r²SCAN run on CdInSbTe in R3m, Bi substituting for Sb, 1 in 7 finished: a-axis lattice constant = 4.640 Å, unit-cell parameter c = 22.84 Å, average nearest-neighbor distance at the 4-coordinate dopant site = 2.883 Å, ΔV_atom/V_atom = 0.668 %
r²SCAN run on AgAuYCa in F-43m, zinc substitutional on gold, 1 of 8 replaced finished: a-axis lattice constant = 7.213 Å, average nearest-neighbor distance at the 8-coordinate dopant site = 3.145 Å, ΔV_atom/V_atom = 0.248 %
r²SCAN run on RhV15 in Pm-3m, tungsten substitutional on vanadium (site 4 of 4), 1 of 30 replaced finished: a-axis lattice constant = 5.970 Å, average nearest-neighbor distance at the 8-coordinate dopant site = 2.607 Å, ΔV_atom/V_atom = 0.639 %
r²SCAN run on AuCu4Sn3 in Pmm2 finished: a-axis lattice constant = 4.212 Å, lattice parameter b = 4.989 Å, unit-cell parameter c = 6.866 Å
r²SCAN run on TaSi in P2_13 finished: a-axis lattice constant = 5.019 Å, density = 10.98 g cm⁻³, mean nearest-neighbour distance = 2.544 Å, separation of the closest pair of atoms = 2.544 Å
PBEsol run on CrFe8Ge3 in C2, far pair finished: a-axis lattice constant = 9.676 Å, lattice parameter b = 8.804 Å, unit-cell parameter c = 6.525 Å, d_min(Cr–Cr) = 4.129 Å
r²SCAN run on Ru4Y5Ca in P4/mmm finished: a-axis lattice constant = 3.424 Å, unit-cell parameter c = 19.61 Å, density = 6.421 g cm⁻³, mean nearest-neighbour distance = 2.962 Å, separation of the closest pair of atoms = 2.867 Å
r²SCAN run on VSiC2 in P3m1, Ga substituting for Si (site 2 of 3), 1 in 12 finished: a-axis lattice constant = 3.130 Å, unit-cell parameter c = 15.53 Å, average nearest-neighbor distance at the 4-coordinate dopant site = 2.014 Å, ΔV_atom/V_atom = 0.726 %
r²SCAN run on InPd5Ge in P4/mmm, zinc substitutional on palladium (12-fold site), 1 of 20 replaced finished: a-axis lattice constant = 4.037 Å, unit-cell parameter c = 6.907 Å, average nearest-neighbor distance at the 12-coordinate dopant site = 2.823 Å, ΔV_atom/V_atom = -0.145 %
r2SCAN+rVV10 run on CdI2-type stannic selenide, lead substitutional on tin, 1 of 9 replaced finished: a-axis lattice constant = 3.847 Å, unit-cell parameter c = 6.178 Å, average nearest-neighbor distance at the 6-coordinate dopant site = 2.801 Å, ΔV_atom/V_atom = 0.475 %
r²SCAN run on Hg3CdSe3Te in R3m finished: a-axis lattice constant = 8.861 Å, unit-cell parameter c = 10.89 Å
PBEsol run on Sn4Si4CGe7 in Pm finished: a-axis lattice constant = 8.072 Å, lattice parameter b = 4.008 Å, unit-cell parameter c = 12.03 Å
HSE06 run on Al2InSc2N5 in Imm2 finished: a-axis lattice constant = 3.056 Å, lattice parameter b = 4.419 Å, unit-cell parameter c = 15.34 Å, density = 5.269 g cm⁻³, mean nearest-neighbour distance = 2.111 Å, separation of the closest pair of atoms = 2.015 Å
r²SCAN run on Al2B4PAs5 in Cm, silicon substitutional on arsenic (site 3 of 5), 1 of 15 replaced finished: a-axis lattice constant = 12.99 Å, lattice parameter b = 3.517 Å, unit-cell parameter c = 8.757 Å, average nearest-neighbor distance at the 4-coordinate dopant site = 2.067 Å, ΔV_atom/V_atom = -0.632 %
r²SCAN run on Zr4CoAg3 in P4/mmm finished: a-axis lattice constant = 3.080 Å, unit-cell parameter c = 15.99 Å, density = 8.177 g cm⁻³, mean nearest-neighbour distance = 2.916 Å, mean bond length at the Zr site for 12-fold coordination = 3.000 Å
r²SCAN run on MnFrBr3 in P6_3/mmc, tellurium substitutional on bromine, 1 of 18 replaced (remark: not the ground state) finished: a-axis lattice constant = 7.787 Å, unit-cell parameter c = 6.576 Å, average nearest-neighbor distance at the 2-coordinate dopant site = 2.719 Å, ΔV_atom/V_atom = 0.614 %
r²SCAN run on CoNiCu5 in I4mm, Pt substituting for Ni, 1 in 5 finished: a-axis lattice constant = 2.513 Å, unit-cell parameter c = 25.22 Å, average nearest-neighbor distance at the 12-coordinate dopant site = 2.553 Å, ΔV_atom/V_atom = 1.568 %
r2SCAN+D3(BJ) run on 1T-niobium(IV) sulfide, selenium substitutional on sulfur, dopant: Se, 5.56% finished: a-axis lattice constant = 3.378 Å, unit-cell parameter c = 5.899 Å, average nearest-neighbor distance at the 3-coordinate dopant site = 2.640 Å, ΔV_atom/V_atom = 0.975 %
r²SCAN run on Ta4N5 in I4/m, Fe substituting for Ta, 1 in 16 finished: a-axis lattice constant = 6.861 Å, unit-cell parameter c = 4.255 Å, average nearest-neighbor distance at the 6-coordinate dopant site = 2.199 Å, ΔV_atom/V_atom = -0.344 %
r²SCAN run on Ag2Au9Pd in P4/mmm finished: a-axis lattice constant = 4.113 Å, unit-cell parameter c = 12.22 Å
r²SCAN run on PtRb2Te2 in Immm finished: a-axis lattice constant = 4.018 Å, lattice parameter b = 8.178 Å, unit-cell parameter c = 10.77 Å, density = 5.830 g cm⁻³, mean nearest-neighbour distance = 3.055 Å, separation of the closest pair of atoms = 2.661 Å
r²SCAN run on CoMg14Ge13O42 in R3 finished: a-axis lattice constant = 13.10 Å, unit-cell parameter c = 13.74 Å
r²SCAN run on Sn7Rh5 in I4mm finished: a-axis lattice constant = 8.571 Å, unit-cell parameter c = 6.433 Å
r²SCAN run on Pt8Te in I4/mmm finished: a-axis lattice constant = 8.507 Å, unit-cell parameter c = 3.974 Å, density = 19.50 g cm⁻³, mean nearest-neighbour distance = 2.805 Å, separation of the closest pair of atoms = 2.793 Å
r²SCAN run on W6V2CN7 in P3m1, phosphorus substitutional on nitrogen (site 7 of 7), dopant: P, 4.76% finished: a-axis lattice constant = 2.865 Å, unit-cell parameter c = 22.54 Å, average nearest-neighbor distance at the 6-coordinate dopant site = 2.291 Å, ΔV_atom/V_atom = 1.919 %
r²SCAN run on Cd3ZnSe4 in P-43m, Al substituting for Zn, 1 in 4 finished: a-axis lattice constant = 6.046 Å, average nearest-neighbor distance at the 4-coordinate dopant site = 2.429 Å, ΔV_atom/V_atom = 1.226 %
r²SCAN run on In2S2Se in C2/c, Hg substituting for In, 1 in 12 finished: a-axis lattice constant = 11.65 Å, lattice parameter b = 6.743 Å, unit-cell parameter c = 7.224 Å, ΔV_atom/V_atom = 0.509 %
r²SCAN run on RuCaP in P4/nmm finished: a-axis lattice constant = 4.062 Å, unit-cell parameter c = 6.750 Å, density = 5.133 g cm⁻³, mean nearest-neighbour distance = 2.589 Å, separation of the closest pair of atoms = 2.370 Å
r²SCAN run on Ga2NbMg in P4/mmm, cadmium substitutional on magnesium, 1 of 8 replaced finished: a-axis lattice constant = 4.124 Å, unit-cell parameter c = 3.889 Å, average nearest-neighbor distance at the 12-coordinate dopant site = 2.890 Å, ΔV_atom/V_atom = 0.487 %
r²SCAN run on cubic Laves phase Cr2Ta, lithium substitutional on chromium, dopant: Li, 6.25% finished: a-axis lattice constant = 6.889 Å, average nearest-neighbor distance at the 6-coordinate dopant site = 2.469 Å, ΔV_atom/V_atom = -0.224 %
r²SCAN run on GaCu3Hf2 in Fmmm, silver substitutional on copper (site 1 of 2), dopant: Ag, 16.7% finished: a-axis lattice constant = 5.992 Å, lattice parameter b = 8.553 Å, unit-cell parameter c = 14.94 Å, average nearest-neighbor distance at the 3-coordinate dopant site = 2.555 Å, ΔV_atom/V_atom = 2.936 %
r²SCAN run on VCu3Ba2S6 in C2/c, chlorine substitutional on sulfur (4-fold site), 1 of 12 replaced finished: a-axis lattice constant = 15.39 Å, lattice parameter b = 8.970 Å, unit-cell parameter c = 10.57 Å, average nearest-neighbor distance at the 4-coordinate dopant site = 2.691 Å, ΔV_atom/V_atom = 3.006 %